DFT results

C(CH2)CHCHCHCH ring adsorbed on Al/Sc-terminated Al3Sc(111); r2SCAN+rVV10//rev-vdW-DF2 (remark: the same calculation in rev-vdW-DF2 missed its lab check on binding energies); adsorption free energy in the harmonic approximation at 200 °C and 10 Pa: -1.24 eV; adsorption free energy in the harmonic approximation at 300 °C and 10 Pa: -0.96 eV; adsorption free energy in the harmonic approximation at 400 °C and 10 Pa: -0.69 eV
CHF3/Rh(111); r2SCAN+rVV10//rev-vdW-DF2 (remark: the same calculation in rev-vdW-DF2 missed its lab check on binding energies; the slab's lower magnetic state isn't used); adsorption free energy in the harmonic approximation at 200 °C and 10 Pa: 0.78 eV; adsorption free energy in the harmonic approximation at 300 °C and 10 Pa: 0.98 eV; adsorption free energy in the harmonic approximation at 400 °C and 10 Pa: 1.19 eV
Mo(CH2CHCH2)Cp(CO)2 adsorbed on Mo(110); rev-vdW-DF2 (remark: this method missed its lab check on binding energies); adsorption free energy in the harmonic approximation at 200 °C and 10 Pa: -3.71 eV; adsorption free energy in the harmonic approximation at 300 °C and 10 Pa: -3.37 eV; adsorption free energy in the harmonic approximation at 400 °C and 10 Pa: -3.04 eV
Al(CH3)F2/W(110); optB88-vdW//rev-vdW-DF2 (remark: the same calculation in rev-vdW-DF2 missed its lab check on binding energies; some starts fell apart, so it may be short-lived); adsorption free energy in the harmonic approximation at 200 °C and 10 Pa: -0.56 eV; adsorption free energy in the harmonic approximation at 300 °C and 10 Pa: -0.30 eV; adsorption free energy in the harmonic approximation at 400 °C and 10 Pa: -0.04 eV
CoCp(CO)2 adsorbed on Co(0001); r2SCAN+rVV10//rev-vdW-DF2 (remark: the same calculation in rev-vdW-DF2 missed its lab check on binding energies; its magnetic state may differ from rev-vdW-DF2's); adsorption free energy in the harmonic approximation at 200 °C and 10 Pa: -1.27 eV; adsorption free energy in the harmonic approximation at 300 °C and 10 Pa: -0.96 eV; adsorption free energy in the harmonic approximation at 400 °C and 10 Pa: -0.67 eV
Hacac adsorbed on Ru/Si-terminated CsCl-type RuSi(110), Hacac: acetylacetone (enol); optB88-vdW//rev-vdW-DF2 (remark: the same calculation in rev-vdW-DF2 missed its lab check on binding energies); adsorption free energy in the harmonic approximation at 200 °C and 10 Pa: 0.57 eV; adsorption free energy in the harmonic approximation at 300 °C and 10 Pa: 0.88 eV; adsorption free energy in the harmonic approximation at 400 °C and 10 Pa: 1.19 eV
CH3CH2OH/Ni(111); optB88-vdW//rev-vdW-DF2 (remark: the same calculation in rev-vdW-DF2 missed its lab check on binding energies); adsorption free energy in the harmonic approximation at 200 °C and 10 Pa: 0.47 eV; adsorption free energy in the harmonic approximation at 300 °C and 10 Pa: 0.71 eV; adsorption free energy in the harmonic approximation at 400 °C and 10 Pa: 0.95 eV
HI adsorbed on Ni-terminated δ-Ni2Si(100) (axes b < a < c); optB88-vdW//rev-vdW-DF2 (remark: the same calculation in rev-vdW-DF2 missed its lab check on binding energies); adsorption free energy in the harmonic approximation at 200 °C and 10 Pa: 0.29 eV; adsorption free energy in the harmonic approximation at 300 °C and 10 Pa: 0.50 eV; adsorption free energy in the harmonic approximation at 400 °C and 10 Pa: 0.71 eV
NO/IrAl(110) with mixed Al/Ir termination; RPBE//rev-vdW-DF2 (remark: the same calculation in rev-vdW-DF2 missed its lab check on binding energies); adsorption free energy in the harmonic approximation at 200 °C and 10 Pa: -0.38 eV; adsorption free energy in the harmonic approximation at 300 °C and 10 Pa: -0.14 eV; adsorption free energy in the harmonic approximation at 400 °C and 10 Pa: 0.09 eV
Si(CH3)3(N(C(CH3)(NCH3))(CH3)) adsorbed on Ru(0001); r2SCAN+rVV10//rev-vdW-DF2 (remark: the same calculation in rev-vdW-DF2 missed its lab check on binding energies); adsorption free energy in the harmonic approximation at 200 °C and 10 Pa: -0.77 eV; adsorption free energy in the harmonic approximation at 300 °C and 10 Pa: -0.41 eV; adsorption free energy in the harmonic approximation at 400 °C and 10 Pa: -0.05 eV
CH3Br on Si-terminated C54-TiSi2(111); rev-vdW-DF2 (remark: this method missed its lab check on binding energies); adsorption free energy in the harmonic approximation at 200 °C and 10 Pa: 0.70 eV; adsorption free energy in the harmonic approximation at 300 °C and 10 Pa: 0.92 eV; adsorption free energy in the harmonic approximation at 400 °C and 10 Pa: 1.13 eV
NbI3 on Si-terminated NbSi2(10-12); optB88-vdW//rev-vdW-DF2 (remark: the same calculation in rev-vdW-DF2 missed its lab check on binding energies; the surface itself rearranges); adsorption free energy in the harmonic approximation at 200 °C and 10 Pa: -3.40 eV; adsorption free energy in the harmonic approximation at 300 °C and 10 Pa: -3.09 eV; adsorption free energy in the harmonic approximation at 400 °C and 10 Pa: -2.79 eV
ring fragment cyclo[CH(SiH3)CHCHCHCH] adsorbed on the Si-terminated TaSi2(10-12) facet; rev-vdW-DF2 (remark: this method missed its lab check on binding energies; an adsorbed state has a lower form, perhaps behind a barrier; some starts fell apart, so it may be short-lived); adsorption free energy in the harmonic approximation at 200 °C and 10 Pa: 0.28 eV; adsorption free energy in the harmonic approximation at 300 °C and 10 Pa: 0.57 eV; adsorption free energy in the harmonic approximation at 400 °C and 10 Pa: 0.86 eV
CH3N(CH3)CH2C(CH3)O adsorbed on Cu(111); r2SCAN+rVV10//rev-vdW-DF2 (remark: the same calculation in rev-vdW-DF2 missed its lab check on binding energies); adsorption free energy in the harmonic approximation at 200 °C and 10 Pa: 0.19 eV; adsorption free energy in the harmonic approximation at 300 °C and 10 Pa: 0.47 eV; adsorption free energy in the harmonic approximation at 400 °C and 10 Pa: 0.74 eV
AlBr3 on Al-terminated Al3Ta(110); rev-vdW-DF2 (remark: this method missed its lab check on binding energies); adsorption free energy in the harmonic approximation at 200 °C and 10 Pa: -1.13 eV; adsorption free energy in the harmonic approximation at 300 °C and 10 Pa: -0.87 eV; adsorption free energy in the harmonic approximation at 400 °C and 10 Pa: -0.61 eV
adsorbed SiF4 on Si-terminated tetragonal MoSi2(112); rev-vdW-DF2 (remark: this method missed its lab check on binding energies); adsorption free energy in the harmonic approximation at 200 °C and 10 Pa: 0.86 eV; adsorption free energy in the harmonic approximation at 300 °C and 10 Pa: 1.07 eV; adsorption free energy in the harmonic approximation at 400 °C and 10 Pa: 1.27 eV
SiH3N(CH3)2/CoSi(100) with mixed Co/Si termination; rev-vdW-DF2 (remark: this method missed its lab check on binding energies; some starts fell apart, so it may be short-lived); adsorption free energy in the harmonic approximation at 200 °C and 10 Pa: -0.63 eV; adsorption free energy in the harmonic approximation at 300 °C and 10 Pa: -0.35 eV; adsorption free energy in the harmonic approximation at 400 °C and 10 Pa: -0.06 eV
IrF3 adspecies on the Si-terminated (011) surface of IrSi (cell axes b < a < c); rev-vdW-DF2 (remark: this method missed its lab check on binding energies; some starts fell apart, so it may be short-lived); adsorption free energy in the harmonic approximation at 200 °C and 10 Pa: -3.66 eV; adsorption free energy in the harmonic approximation at 300 °C and 10 Pa: -3.37 eV; adsorption free energy in the harmonic approximation at 400 °C and 10 Pa: -3.08 eV
N(CH3)3 adsorbed on Al/Co-terminated CoAl(110); optB88-vdW//rev-vdW-DF2 (remark: the same calculation in rev-vdW-DF2 missed its lab check on binding energies); adsorption free energy in the harmonic approximation at 200 °C and 10 Pa: 0.26 eV; adsorption free energy in the harmonic approximation at 300 °C and 10 Pa: 0.50 eV; adsorption free energy in the harmonic approximation at 400 °C and 10 Pa: 0.75 eV
SiClI3 on Si-terminated Mo5Si3(110); RPBE//rev-vdW-DF2 (remark: the same calculation in rev-vdW-DF2 missed its lab check on binding energies; some starts fell apart, so it may be short-lived); adsorption free energy in the harmonic approximation at 200 °C and 10 Pa: 0.76 eV; adsorption free energy in the harmonic approximation at 300 °C and 10 Pa: 1.04 eV; adsorption free energy in the harmonic approximation at 400 °C and 10 Pa: 1.31 eV
SiCl2I2 on Si-terminated Mo3Si(110); optB88-vdW//rev-vdW-DF2 (remark: the same calculation in rev-vdW-DF2 missed its lab check on binding energies); adsorption free energy in the harmonic approximation at 200 °C and 10 Pa: -0.80 eV; adsorption free energy in the harmonic approximation at 300 °C and 10 Pa: -0.53 eV; adsorption free energy in the harmonic approximation at 400 °C and 10 Pa: -0.26 eV
HCN/CoSi2(110) with mixed Co/Si termination; r2SCAN+rVV10//rev-vdW-DF2 (remark: the same calculation in rev-vdW-DF2 missed its lab check on binding energies); adsorption free energy in the harmonic approximation at 200 °C and 10 Pa: -0.48 eV; adsorption free energy in the harmonic approximation at 300 °C and 10 Pa: -0.22 eV; adsorption free energy in the harmonic approximation at 400 °C and 10 Pa: 0.04 eV
AlCl2I on Al-terminated Al3Ti(110); r2SCAN+rVV10//rev-vdW-DF2 (remark: the same calculation in rev-vdW-DF2 missed its lab check on binding energies); adsorption free energy in the harmonic approximation at 200 °C and 10 Pa: -0.92 eV; adsorption free energy in the harmonic approximation at 300 °C and 10 Pa: -0.65 eV; adsorption free energy in the harmonic approximation at 400 °C and 10 Pa: -0.39 eV
adsorbed CH3NCH2 on Si-terminated tetragonal WSi2(112); optB88-vdW//rev-vdW-DF2 (remark: the same calculation in rev-vdW-DF2 missed its lab check on binding energies; the surface itself rearranges); adsorption free energy in the harmonic approximation at 200 °C and 10 Pa: -0.42 eV; adsorption free energy in the harmonic approximation at 300 °C and 10 Pa: -0.14 eV; adsorption free energy in the harmonic approximation at 400 °C and 10 Pa: 0.13 eV